r2SCAN predicts that Fe3B2 (P4/mbm) (at 3 GPa) has an average DOS within approximately ±0.2 eV of the Fermi level of 0.415 states/eV per atom, a spin polarization around the Fermi energy of -23.39 % and a max. atomic spin moment m_s of 2.558 μ_B.